formula  space group  theory  result
KCrF3  P4/mmm  r2SCAN+U  mean Bader basin volume (K) 18.9 Å³; mean Bader basin volume (Cr) 9.9 Å³; mean Bader basin volume (F) 14.6 Å³
ZnPdCoTi  No. 99  r2SCAN  net moment 0.25 μB per atom
C16H12BrFO2S  P-1  r2SCAN+rVV10  field gradient Vzz (S) -19.7 ×10²¹ V/m²; field gradient's asymmetry (S) 0.16; quadrupole coupling size (S) 33.0 MHz; highest NQR line (S) 16.6 MHz; field gradient Vzz (Br) 72.6 ×10²¹ V/m²; field gradient's asymmetry (Br) 0.08
Ni₂B  No. 70  r2SCAN  elastic constant (C11) 442 GPa; elastic constant (C12) 204 GPa; elastic constant (C13) 201 GPa; elastic constant (C22) 377 GPa; elastic constant (C23) 207 GPa; elastic constant (C33) 469 GPa